First-principles data

BEEF-vdW gives LaMnGe (No. 129) (-2% [001] uniaxial strain) a net magnetization of 0.62 Bohr magnetons per atom.
r2SCAN predicts that WCo2Ni (No. 123) (+2.4% [001] uniaxial strain) has a volume of 11.5 Å³/atom.
r2SCAN predicts that Cr3PtAu4 (No. 10) (+2.4% [100] uniaxial strain, lateral dimensions fixed) has a density of states within about 0.4 eV of the Fermi energy of 0.522 states/eV per atom, a maximum local spin moment of 3.861 μ_B, an energy relative to the unstrained structure of 6.831 meV atom⁻¹ and a σ (uniaxial, tension positive) of 5.295 GPa.
r2SCAN gives Pb2CdSSe2 (No. 107) ((001)-plane biaxial strain: -0.8%) a strain perpendicular to the (001) plane of 0.320 %.
evGW@r2SCAN predicts that GaAl4B3N8 (No. 156) has a theoretical minimum direct band gap of 3.249 eV.
HSE12 predicts that Hf2ZrN2 (No. 160) has a density of states within about 0.2 eV of the Fermi energy of 0.190 states/eV per atom.
TM gives MnCo2 (No. 227) a density of states within about 0.2 eV of the Fermi energy of 0.973 states/eV per atom, a near-EF spin polarization of -67.85 % and a maximum local spin moment of 3.490 μ_B.
r2SCAN predicts that In3AsSb2 (No. 8) has a density of states within about 0.2 eV of the Fermi energy of 0.381 states/eV per atom.
RPA@r2SCAN gives InGeP (P63mc) a formation energy of 0.08 eV atom⁻¹.
PET-OMat-S (machine-learned potential) predicts that ZrFe2Sn (No. 225) has a Voigt–Reuss–Hill shear modulus of 96.79 GPa, a modulus of elasticity (Hill average) of 238.8 GPa, a single-crystal elastic constant C11 of 283.4 GPa, a single-crystal elastic constant C12 of 82.51 GPa, a single-crystal elastic constant C44 of 94.43 GPa and a Poisson's ratio (Voigt–Reuss–Hill average) of 0.234.
r2SCAN predicts that ordered GeS0.25Te0.75 (No. 160) has a volume of 26.5 Å³/atom.
SG4 predicts that In3Ga4Sb4As3 (No. 160) ((0001)-plane biaxial strain: +3.6%, cell clamped out of plane) has a theoretical band gap of 0.00 eV.
PBEsol gives U2N2Te (No. 139) (applied [100]–[001] shear of +5.4%) a mean NN distance of 2.428 Å, a smallest first-neighbour distance of uranium of 2.223 Å and a maximum first-shell U–neighbour separation r_max of 2.234 Å.
r2SCAN predicts that Zr2Mo2CrC5 (No. 160) has a unit-cell edge length a of 3.167 Å, a length of lattice vector c of 38.10 Å, a density of 7.321 g/cm³, a mean NN distance of 2.200 Å, a smallest first-neighbour distance of carbon of 2.138 Å and a maximum first-shell C–neighbour separation r_max of 2.314 Å.
HSE06 predicts that Ni2CuSn (No. 123) has a theoretical band gap of 0.00 eV.
HSE06 gives LuCo2As2 (I4/mmm) a theoretical band gap of 0.00 eV.